Ni3Li [Pm-3m, no. 221]; TM; density of states within about 0.4 eV of the Fermi energy 1.063 states/eV per atom; spin polarization near the Fermi level -38.25 %; maximum local spin moment 0.542 Bohr magnetons
CuBiO4 [I-4]; r2SCANh; theoretical lowest direct bandgap 1.653 eV
LaScIn4 [P6/mmm]; GGA-PBEsol; compression modulus 64 GPa
Zn3MgSe3Te [Pmm2, no. 25]; PET-OMAD-S (machine-learned potential); compression modulus 54 GPa
Zn7Rh2 [P-31m]; GGA-PBEsol; density of states within about 0.2 eV of the Fermi energy 0.593 states/eV per atom
GaGeTe (gallium germanium telluride) [C2/m, no. 12], +2.25% uniaxial deformation along [100], cell otherwise fixed; r2SCAN+rVV10; average distance from each atom to its closest neighbor 2.508 angstrom; min. Ge–1NN distance 2.429 angstrom; longest Ge bond length in the first coordination shell 2.503 angstrom
TiIrAl5 [P4/mmm]; r²SCAN (remark: without LO-TO splitting); ω_max(Γ) 370 cm-1
V2SiMoC4 [P3m1, no. 156], biaxially strained by -1% in the (0001) plane; SCAN+rVV10; V/N 11.3 Å3/atom
InTlS [Cmcm, no. 63]; r²SCAN; a 3.963 angstrom; cell length b 13.91 angstrom; cell length c 6.202 angstrom; ρ 6.824 g/cm^3; average distance from each atom to its closest neighbor 2.768 angstrom; min. S–1NN distance 2.596 angstrom
SnPb3Se3Te [R3m, no. 160], biaxially strained by -3% in the (0001) plane; GFN1-xTB (tight binding); V/N 25.5 Å3/atom
CuPd2Hf [I4/mmm, no. 139]; rVV10; theoretical VBM–CBM gap 0.00 eV
HgSnS2 [P3m1, no. 156]; HSE; ΔHf -0.31 eV per atom